DFT results

Mn₄N₅Sc (I4/m, no. 87) / r2SCAN / volumetric mass density 5.75 g cm⁻³ / energy above the lowest-energy combination of other phases 32 meV per atom / cohesive energy 4.96 eV atom⁻¹ / total density of states (TDOS) at E_F 0.30 per eV per atom
As₅Nb₆Si₇ (P4mm, no. 99) / r2SCAN / volumetric mass density 6.47 g cm⁻³ / energy above the lowest-energy combination of other phases 19 meV per atom / cohesive energy 5.36 eV atom⁻¹ / total density of states (TDOS) at E_F 0.26 per eV per atom
Be₃N₄W (P-43m, no. 215) / r2SCAN+rVV10 / volumetric mass density 6.23 g cm⁻³ / energy above the lowest-energy combination of other phases 21 meV per atom / cohesive energy 5.90 eV atom⁻¹
Mg6V2O9 (R-3) / r2SCAN / volumetric mass density 3.94 g cm⁻³ / energy above the lowest-energy combination of other phases 47 meV per atom / cohesive energy 5.50 eV atom⁻¹
Ga₂OTi₂ (P6₃/mmc, no. 194) / r2SCAN / volumetric mass density 5.97 g cm⁻³ / cohesive energy 4.84 eV atom⁻¹ / total density of states (TDOS) at E_F 0.526 per eV per atom
Be₄CdPo₄Te (I-4, no. 82) / r2SCAN / volumetric mass density 6.87 g cm⁻³ / energy above the lowest-energy combination of other phases 30 meV per atom / cohesive energy 2.94 eV atom⁻¹
B₂Cu₃InO₆ (R-3, no. 148) / r2SCAN / volumetric mass density 5.51 g cm⁻³ / energy above the lowest-energy combination of other phases 161 meV per atom / cohesive energy 5.16 eV atom⁻¹
Pd6S (P-3m1) / r2SCAN / volumetric mass density 9.85 g cm⁻³ / energy above the lowest-energy combination of other phases 113 meV per atom / cohesive energy 3.97 eV atom⁻¹ / total density of states (TDOS) at E_F 1.07 per eV per atom
HfSr₂Te₄ (Pbam, no. 55) / r2SCAN+rVV10 / volumetric mass density 5.92 g cm⁻³ / energy above the lowest-energy combination of other phases 86 meV per atom / cohesive energy 4.44 eV atom⁻¹
Sc2Zr3C3O3 (P21/m) / r2SCAN / volumetric mass density 5.50 g cm⁻³ / energy above the lowest-energy combination of other phases 154 meV per atom / cohesive energy 7.27 eV atom⁻¹ / total density of states (TDOS) at E_F 0.06 per eV per atom
Hg₃La₂Na₂ (I4/mmm, no. 139) / r2SCAN+rVV10 / volumetric mass density 7.97 g cm⁻³ / energy above the lowest-energy combination of other phases 37 meV per atom / cohesive energy 2.25 eV atom⁻¹ / total density of states (TDOS) at E_F 0.55 per eV per atom
Ir₂Ni (Immm, no. 71) / r2SCAN / volumetric mass density 18.82 g cm⁻³ / energy above the lowest-energy combination of other phases 7 meV per atom / cohesive energy 6.28 eV atom⁻¹ / total density of states (TDOS) at E_F 1.02 per eV per atom